crystal; space group; functional; result
potassium sodium chromium hydride (K2NaCrH6); Fm-3m; r²SCAN; calculated E_g (direct) 3.13 eV
C4H8AgNO2S; P212121; r2SCAN+rVV10; "formation energy relative to the convex hull 172 meV/atom; energy of cohesion 4.23 eV/atom; density ρ 2.51 g/cm3"
Zr-Al-Sn compound Zr2AlSn; P21/m; r²SCAN; product of resistivity and electron mean free path along the least favourable axis 33.7 ×10⁻¹⁶ Ω m²
lithium chloride (LiCl3); P21/m; r2SCAN+rVV10; ΔE_f -1.11 eV/atom